ZrO2 in the tetragonal P42/nmc structure with Al replacing 12.5% of the cations, charge-balanced by vacancies on 3.12% of the O sites, film constrained in plane to the (111) net of the polar phase, biaxially strained by -2%, own lowest-energy orientation, alloy modeled by one Zr28Al4O62 SQS; r2SCAN+rVV10 (remark: this method missed its lab check; the tetragonal cell is distorted, and is tetragonal only on average); energy relative to the antipolar Pbca film -87.9 meV per formula unit